HSE06 hybrid DFT run on VIrMn (P63/mmc) finished: lowest optical phonon frequency at Γ (imaginary shown as negative) = -418.5 cm⁻¹
MACE-MPA-0 (machine-learned potential) run on CdSnO3 (R3c) finished: C44 = 66.46 GPa, highest zone-center phonon frequency of the computed cell = 665.0 cm⁻¹, ν_VRH = 0.302, longitudinal wave velocity of the polycrystalline aggregate = 5.722 km s⁻¹, v_t (polycrystal) = 3.045 km s⁻¹, Debye temperature from elastic constants = 432.6 K; vs experimental value: CdSnO3 (perovskite structure, Pnma): longitudinal speed of sound = 6.33 km/s (polycrystal), transverse speed of sound = 3.38 km/s (polycrystal)
GGA-PBEsol run on Ba2 O1 S1 (R-3m) finished: ΔH_f = -2.32 eV atom⁻¹
PET-MAD-S 1.6 (machine-learned potential) run on Al2 B2 Ga1 N5 (Cm) finished: Debye temperature from elastic constants = 1016 K